DFT results

Q: What does DFT-r2SCAN give for MgCrSi (space group P4/nmm)?
A: The magnetic moment is 0.00 μB per atom.

Q: What does DFT-r2SCAN give for TiWN₂ (space group Pc)?
A: The volume is 9.8 Å³ per atom.

Task: estimate the DFT-r2SCAN result for Na₂BaO₂ (space group I4̄2d).
Answer: volume 19.5 Å³ per atom

Q: What does r2SCAN+rVV10 give for Cu₃AlP₂ (space group Pmm2)?
A: The volume is 15.3 Å³ per atom.

Q: What does r2SCAN+rVV10 give for Cu₂AgP₂ (space group R3̄m)?
A: The magnetic moment is 0.00 μB per atom.

Task: estimate the r2SCAN+rVV10 result for Al2Te2S (space group P21/c).
Answer: formation energy -0.73 eV per atom

Q: What does DFT-r2SCAN give for V4CrRh (space group Cm)?
A: The density is 7.60 g/cm³, the energy above competing phases is 78 meV/atom, the cohesive energy is 4.78 eV/atom and the states at Fermi level is 0.77 per eV per atom.

Q: What does DFT-r2SCAN give for Y₇B₃ (space group P6₃mc)?
A: The density is 4.61 g/cm³, the energy above competing phases is 172 meV/atom, the cohesive energy is 4.85 eV/atom and the states at Fermi level is 0.36 per eV per atom.

Q: What does r2SCAN+rVV10 give for AgSi₃As₅ (space group C222₁)?
A: The formation energy is 0.05 eV per atom.

Q: What does DFT-r2SCAN give for Ga₅Ge₂Bi (space group C2/m)?
A: The magnetic moment is 0.00 μB per atom.

Task: estimate the DFT-r2SCAN result for Mn₂C(101) (space group Pnnm).
Answer: surface energy 1.86 J/m²

Q: What does DFT-r2SCAN give for Mg₂V₃O₈(101̄0) (space group P6₃mc)?
A: The work function is 4.91 eV.

Task: estimate the DFT-r2SCAN result for La₃InO₆ (space group R3).
Answer: volume 16.1 Å³ per atom

Q: What does PBEsol+DMFT at 600 K with a fixed double counting give for Co₇Pd₂S₈ (space group R3m) (double counting: fixed, bands: pbesol, kelvin: 600)?
A: The magnetic ions' share of the states at the poorer edge of the gap by DMFT, taken as 0 if there is no gap or a wide band sets it is 0.00 %.

Task: estimate the classical Monte Carlo in a field (on HSE06's couplings and r2SCAN+U's moments) result for Lu₂NiCrO₆ (space group P2₁/c) (couplings: orders-hse06, transition: Curie, tesla: 5).
Answer: peak entropy change in 5 T 0.6 J/(kg K) and peak entropy change in 5 T per volume 5 mJ/(cm³ K)

Task: estimate the DFT-r2SCAN result for ZrMoBC (space group Cmcm).
Answer: bulk modulus 266 GPa